Calculated properties

Cd$_{3}$Hg$_{2}$S$_{4}$Te (space group Imm2, #44), neutral vacant Hg site (next to 4 S), pure-element reservoirs, 30-atom supercell by SevenNet-l3i5 (machine-learned potential) -> energy of formation 1.70 eV